Computed values

DFT (r2SCAN) predicts that the monoclinic MoTa (100) surface (C2/m) (slab thickness = 4.0 Å) has a mean distance to the nearest neighbour of 2.527 Å, a distance between the film's outermost nuclei of 2.340 Å and a shortest distance between two atoms of 2.420 Å.

DFT (r2SCAN) gives the (11-20) surface of Sc2SbS (R3m) (7.4 Å film) a mean distance to the nearest neighbour of 2.585 Å, a distance between the film's outermost nuclei of 6.558 Å and a shortest distance between two atoms of 2.470 Å.

hybrid DFT (HSE06) predicts that the (110) surface of NiTaO4 (I41md) (11.6 Å film) has a mean distance to the nearest neighbour of 1.884 Å, a distance between the film's outermost nuclei of 11.36 Å and a shortest distance between two atoms of 1.851 Å.

DFT-PBEsol predicts that the tetragonal AgNiPt4 (110) surface (P4/mmm) (slab thickness = 7.8 Å) has a mean distance to the nearest neighbour of 2.634 Å, a distance between the film's outermost nuclei of 6.123 Å and a shortest distance between two atoms of 2.523 Å.